DFT results

PBEsol+DMFT run on intermetallic Co4PdNi (P3m1, #156) finished: long-time d-shell moment in the paramagnet (maximum over sites) = 1.053 μB, maximum equal-time d-shell moment = 1.703 μB, mass enhancement m*/m = 2.293